First-principles data

compound  symmetry  case  functional  remark  result  experiment
CuCa4  Pm-3m  neutral missing Ca atom (12-fold site), 40-atom cell, Cu-rich growth conditions  r2SCAN  -  defect formation energy 0.80 eV  -
HfScN2  P4/mmm  Hf-site Ti, 1-in-8 replacement  r2SCAN  -  density of states within about 0.4 eV of the Fermi level 0.229 states/eV per atom  -
trigonal Te  P3121  (0001) surface, 11.9 Å film  WC  -  electron affinity 5.08 eV  Te (P3121): electron affinity 4.6 eV
CsRbPdS2  Imm2  -  HSE06  -  computed band gap 2.22 eV  -
tetragonal WBaO4  -  Ba-site Rb, 1-in-4 replacement  HSE06  -  computed widest gap near the Fermi level 5.697 eV; computed gap between filled and empty levels 0.159 eV; net spin moment of the cell 1 μB; largest spin moment on one atom 0.198 μB  -
Al2Au10Sr  P-1  -  r2SCAN  -  density of states within about 0.4 eV of the Fermi level 0.264 states/eV per atom  -
Mn4GeS8  -  (001) film, ~14 Å thick, indexed on the ordered crystal's axes, outermost S replaced by Te  optB88-vdW  doubtful  net moment 0.20 μB/atom  -
Ba2SrPbSe4  P2/m  -  r2SCAN  -  lattice constant a 7.870 Å; lattice constant b 4.555 Å; lattice constant c 7.897 Å  -
Ru2NbZr  P4/mmm  -  HSE06  -  density of states within about 0.4 eV of the Fermi level 0.621 states/eV per atom  -
AlCu7Y2  P-4m2  -  r2SCAN  -  lattice constant a 3.811 Å; lattice constant c 10.96 Å  -
B20 AlPt  P213  Al-site Mg, x_Mg = 12.5%  PBEsol  -  density of states within about 0.4 eV of the Fermi level 0.325 states/eV per atom  -
YSi  P21/m  -  r2SCAN  -  volume 21.7 Å³/atom  -
RbScTe2  P63/mmc  (11-20) surface, 10.6 Å film  GAM  doubtful: it includes the strain energy of another functional's geometry  surface energy 0.23 J/m2  -
Cs2SnCl6  P-3m1  (10-10) surface, 12.5 Å film  r2SCAN  -  surface energy 0.13 J/m2  -
CuGdO3  Pnma  (100) slab, 9.4 Å thick film  HSE06  -  net moment 1.40 μB/atom  -
MnSe2O5  C2/c  -  HISS  -  computed band gap 4.52 eV  -
Al2Ca3P4  C2/c  P-site Ge (6-fold site), 1-in-16 replacement  DD-RSH-CAM  -  computed widest gap near the Fermi level 0.875 eV; computed gap between filled and empty levels 0.754 eV; net spin moment of the cell 1 μB; largest spin moment on one atom 0.253 μB  -
Ti5MnIr6  P2/m  (001) surface, 13.2 Å film  PBEsol  not the ground state  computed band gap 0.00 eV  -
AuAl  P-31m  Sn substituting for Al, 1 in 18  r2SCAN  -  density of states within about 0.4 eV of the Fermi level 0.192 states/eV per atom  -
PdRhSc2  P4/mmm  (110) slab, 6.8 Å thick film  HSE06  -  work function 3.83 eV  -
Li2IrBr4Cl2  P-1  -  r2SCAN+D3(BJ)  -  energy of formation -1.20 eV/atom  -
Cu2Pd3V  P4/mmm  -  PET-MAD-S 1.6 (machine-learned potential)  -  elastic constant C44 96.46 GPa; Poisson's ratio (Hill average) 0.307; longitudinal speed of sound in a polycrystal 4.892 km/s; transverse speed of sound in a polycrystal 2.581 km/s; elastic Debye temperature 360.6 K  -
InPd2Hf  -  (110) film, around 10 angstroms thick, outermost indium swapped out for magnesium  HSE06  -  work function 4.11 eV  -
NiAs-type TiSe  -  Ti-site Cd, 1-in-18 replacement  PET-MAD-S 1.6 (machine-learned potential)  -  substitution energy 2.10 eV  -
Zn3CdBe3S7  R3m  neutral Li interstitial, supercell of 42 atoms  PBEsol+D3(BJ)  -  computed widest gap near the Fermi level 1.832 eV; computed gap between filled and empty levels 0.000 eV  -
beta-BeO  -  -  HSE06+BSE  -  binding energy of the lowest direct exciton 0.934 eV; onset of strong absorption (10 per μm) 8.202 eV; reflectance at 589 nm 6.890 %; refractive index at 589 nm 1.712; refractive index at 193 nm 1.903; extinction coefficient at 193 nm 0.000  BeO (hexagonal, P63mc): refractive index 1.719 (293 K); BeO (wurtzite, P63mc): exciton binding energy 175 meV
CoMg2Br6  P-31m  -  HSE06  -  computed band gap 3.69 eV  -
RuSrP  P4/nmm  (100) slab, 8.0 Å thick film  PBEsol  -  density of states within about 0.2 eV of the Fermi level 0.839 states/eV per atom  -
V4Ni2Pd  Cmmm  -  PBEsol  -  volume 12.5 Å³/atom  -
ZnLa2Ca  Immm  neutral La-on-Zn antisite defect, 36-atom host supercell, chemical potentials taken from the elemental phases  PBEsol  -  defect formation energy 1.15 eV  -
BaSiTe3  P-1  (100) slab, 11.3 Å thick film  HSE06  -  computed smallest direct gap 1.908 eV  -
HgCd3Mg2S6  Cm  neutral missing S atom (next to 3 Cd and 1 Mg), 36-atom host supercell, chemical potentials taken from the elemental phases  r2SCAN  -  defect formation energy 3.05 eV  -